DFT results

Task: estimate the HSE06 ΔSCF on r2SCAN+rVV10 geometries result for an F atom (bonded to S; one of 5 alike) of intact adsorbed SF6 on clean (0001) surface of β-Si3N4 (0.67 nm⁻² coverage) (remark: not checked against measurements; the surface is metastable, as it has a lower form; at best metastable, as a reacted form is lower; less sure, as electrons probably drifted into a level that the hole pulls down).
Answer: ΔBE(F 1s) vs. F bonded to S in SF6(g) -0.33 eV

Q: What does PBEsol ΔSCF on r2SCAN+rVV10 geometries give for an F atom (in F5W; bonded to W; F-W 1.88 Å; one of 4 alike) of the adsorbed product of the step S-H* + WF6 → S-WF5* + HF on Ge(100)-(2×1), with one SH and one H on each dimer, and every SH on the same side of the row (coverage 0.78 per nm²) (remark: not checked against measurements; the product may have lower forms; less sure, as electrons probably drifted into a level that the hole pulls down)?
A: The ΔBE(F 1s) vs. F bonded to W in WF6(g) is -3.33 eV.

Q: What does r2SCAN ΔSCF on r2SCAN+rVV10 geometries give for an F atom (bonded to Al of the surface; the lower in binding energy of 2 such) of reacted MoF6 (split into F4Mo (on Al and N) and 2 × F (on Al)) on AlN(10-10) (clean surface) (1.08 nm⁻² coverage) (remark: not checked against measurements; other products may be lower)?
A: The ΔBE(F 1s) vs. F bonded to Mo in MoF6(g) is -4.71 eV, the ΔBE_initial(F 1s) vs. F bonded to Mo in MoF6(g) is -4.56 eV and the final-state term of ΔBE(F 1s) vs. gas-phase MoF6 (reference F bonded to Mo) is -0.15 eV.

Task: estimate the r2SCAN ΔSCF on r2SCAN+rVV10 geometries result for an F atom (in CF; bonded to C) of reacted CF2 (split into CF (on Al and O) and F (on Al)) on bare a-Al2O3 surface (0.90 nm⁻² coverage) (remark: not checked against measurements; one small patch, and a learned potential made the glass; other products may be lower).
Answer: ΔBE(F 1s) vs. F bonded to C in CF2(g) -2.20 eV, ΔBE_initial(F 1s) vs. F bonded to C in CF2(g) -0.70 eV and final-state term of ΔBE(F 1s) vs. gas-phase CF2 (reference F bonded to C) -1.50 eV

Q: What does PBEsol ΔSCF on r2SCAN+rVV10 geometries give for an F atom (in FS; bonded to S) of reacted SF4 (split into FS (on Si) and 3 × F (on Si)) on clean Si(100)-p(2×2) surface with asymmetric dimers (0.85 nm⁻² coverage) (remark: not checked against measurements; other products may be lower; less sure, as electrons probably drifted into a level that the hole pulls down)?
A: The F 1s core-electron binding-energy shift relative to molecular SF4 in the gas phase, F bound to S, mean over 4 atoms is -4.00 eV.

Task: estimate the HSE06 ΔSCF on r2SCAN+rVV10 geometries result for an F atom (in CF; bonded to C) of reacted CF2 (split into CHFO (with OH from the slab, on Zr) and F (on Zr)) on hydroxylated monoclinic ZrO2(-111), with 4.5 bridging OH per nm² (coverage 0.75 per nm²) (remark: not checked against measurements; other products may be lower; less sure, as electrons probably drifted into a level that the hole pulls down).
Answer: ΔBE(F 1s) vs. F bonded to C in CF2(g) -1.89 eV

Q: What does HSE06 ΔSCF on r2SCAN geometries give for Si-site Sc complexed with C-site F in 4H-SiC (4H polytype, charge +2, on the C site with 4 Si at 1.88 to 1.90 Å and the Si site with 4 C at 1.88 to 1.89 Å, atom: F with 3 Si at 1.87 to 2.35 Å and 1 Sc at 2.09 Å, part of the defect) (remark: such values missed their lab check, which had only other elements)?
A: The F 1s BE shift referenced to the fluorine-on-carbon defect with charge +1 is 1.11 eV.

Q: What does PBEsol ΔSCF on r2SCAN+rVV10 geometries give for an F atom (bonded to 2 Ga of the surface) of reacted MoF6 (split into F4Mo (on Ga and O) and 2 × F (on Ga)) on clean (010) surface of β-Ga2O3 (0.73 nm⁻² coverage) (remark: not checked against measurements; the surface is metastable, as it has a lower form; other products may be lower)?
A: The ΔBE(F 1s) vs. F bonded to Mo in MoF6(g) is -1.90 eV.

Task: estimate the r2SCAN ΔSCF on r2SCAN+rVV10 geometries result for an F atom (bonded to 4 Hf of the surface) of reacted NF3 (split into NO (with O from the slab, with no bond to the surface) and 3 × F (on Hf)) on amorphous HfO2 with 6.7 F per nm² (coverage 0.84 per nm²) (remark: not checked against measurements; one small patch, and a learned potential made the glass; the surface is metastable, as it has a lower form; other products may be lower).
Answer: ΔBE(F 1s) vs. F bonded to N in NF3(g) -3.52 eV, ΔBE_initial(F 1s) vs. F bonded to N in NF3(g) -1.46 eV and final-state term of ΔBE(F 1s) vs. gas-phase NF3 (reference F bonded to N) -2.06 eV

Task: estimate the HSE06 ΔSCF on r2SCAN+rVV10 geometries result for an F atom (in a molecule with no bond to the surface; bonded to Br; accepting 2 H bonds from O; one of 2 alike) of intact adsorbed BrF3 on α-cristobalite SiO2(101) with 4.9 single silanols per nm² (coverage 0.61 per nm²) (remark: not checked against measurements).
Answer: core-level F 1s binding-energy shift relative to F bonded to Br in gaseous BrF3, F-Br 1.83 Å -1.18 eV

Q: What does HSE06 ΔSCF on r2SCAN+rVV10 geometries give for an F atom (in F5Mo; bonded to Mo, and to Sn of the surface) of reacted MoF6 (split into F5Mo (on O and Sn) and F (on Sn)) on pristine rutile SnO2(110) (0.78 nm⁻² coverage) (remark: not checked against measurements; other products may be lower; less sure, as electrons probably drifted into a level that the hole pulls down)?
A: The ΔBE(F 1s) vs. F bonded to Mo in MoF6(g) is -1.09 eV.

Q: What does PBEsol ΔSCF on r2SCAN+rVV10 geometries give for an F atom (in F6Mo; bonded to Mo; accepting an H bond from O; one of 5 alike) of reacted MoF6 (split into F5Mo (on Ge) and F (on Si)) on Si0.5Ge0.5(100) with Si–OH and Ge–H on every dimer, alternating sides along the dimer row (0.82 nm⁻² coverage) (remark: not checked against measurements; one random arrangement of the alloy; other products may be lower; less sure, as electrons probably drifted into a level that the hole pulls down)?
A: The ΔBE(F 1s) vs. F bonded to Mo in MoF6(g) is -4.25 eV.

Task: estimate the r2SCAN ΔSCF on r2SCAN+rVV10 geometries result for an F atom (bonded to C, and to Ti of the surface) of intact adsorbed octafluorocyclobutane on bare anatase TiO2(101) (coverage 0.86 per nm²) (remark: not checked against measurements).
Answer: ΔBE(F 1s) vs. F bonded to C in C4F8(g) -0.69 eV, ΔBE_initial(F 1s) vs. F bonded to C in C4F8(g) 0.82 eV and final-state term of ΔBE(F 1s) vs. gas-phase C4F8 (reference F bonded to C) -1.51 eV

Q: What does RPBE ΔSCF on r2SCAN+rVV10 geometries give for an F atom (bonded to W, and to Co of the surface; F-W 1.99 Å, F-surface Co 2.09 Å; one of 2 alike) of intact adsorbed WF6 on adsorbate-free Co (0001) facet (1.19 nm⁻² coverage) (remark: not checked against measurements; partly dissociated, with a bond stretched by over 18%)?
A: The F 1s binding energy shift relative to F bonded to W in gas-phase WF6 (work function of the adsorbate-free surface added) is -4.36 eV.

Task: estimate the all-electron r2SCAN ΔSCF on r2SCAN+rVV10 geometries result for an F atom (bonded to N; one of 3 alike) of gaseous nitrogen trifluoride (NF3) (isolated molecule).
Answer: ΔBE(F 1s) vs. F bonded to H in HF(g) 0.48 eV

Task: estimate the r2SCAN ΔSCF on r2SCAN+rVV10 geometries result for an F atom (bonded to Mo, and to Zn of the surface; one of 3 alike) of intact adsorbed MoF6 on wurtzite (B4) ZnO with a bare (10-10) surface (0.75 nm⁻² coverage) (remark: not checked against measurements; at best metastable, as a reacted form is lower; a bond of the surface opens).
Answer: ΔBE(F 1s) vs. F bonded to Mo in MoF6(g) -3.39 eV, ΔBE_initial(F 1s) vs. F bonded to Mo in MoF6(g) -2.03 eV and final-state term of ΔBE(F 1s) vs. gas-phase MoF6 (reference F bonded to Mo) -1.36 eV